Simulation summary

| Formula | Symmetry | Method | Remark | Result |
|---|---|---|---|---|
| La₂IrAuZn₄ | Amm2 | r2SCAN meta-GGA | elastically unstable | elastic modulus c11 85.4 GPa; elastic modulus c12 88.6 GPa; elastic modulus c13 43.0 GPa; elastic modulus c22 134 GPa; elastic modulus c23 67.7 GPa; elastic modulus c33 136 GPa |
| SrNi₂(AsO₄)₂·2H₂O | C2/m | r2SCAN+U | - | NN H–O separation 0.97 angstrom; NN As–O separation 1.67 angstrom; NN Ni–O separation 2.05 angstrom; NN Sr–O separation 2.59 angstrom |
| Ho₃NSe₃ | C2/c | r2SCAN meta-GGA | - | bulk-to-shear modulus ratio 1.80; longitudinal elastic wave velocity (vl) 4.03 km/s; vt 2.28 km/s; average acoustic velocity 2.53 km/s; Debye temperature (ΘD) 262 K; minimum lattice thermal conductivity κ_min 0.58 W m⁻¹ K⁻¹ |
| Mg3Rh4Si | R-3m | r2SCAN meta-GGA | - | rigidity modulus 85.5 GPa; Young's modulus E 217 GPa; Poisson ratio (ν) 0.27; volumetric mass density 7.66 g/cm³; bulk modulus (K) 158 GPa; Ranganathan–Ostoja-Starzewski anisotropy index 0.03 |